First-principles data

bilayer of H-WSTe (S-W-Te from the bottom) on MoSe2 in AbA AcA stacking, stacking sequence read from the bottom up, capital letters denote anions, lattice-matched by strain by LDA (remark: not checked against measurements) -> energy relative to AbA BaB stacking 71.27 meV per unit cell, interlayer spacing between the facing atomic planes 3.649 Å, electrostatic potential step (vacuum above minus below) 1343.3 mV
bilayer of H-WSTe (Te-W-S from the bottom) on WSe2 midway between AbA BaB and AbA CbC stacking, stacking sequence read from the bottom up, capital letters denote anions, lattice-matched by strain by LDA (remark: not checked against measurements) -> energy relative to AbA BaB stacking 43.47 meV per unit cell, interlayer spacing between the facing atomic planes 3.461 Å, electrostatic potential step (vacuum above minus below) -1254.4 mV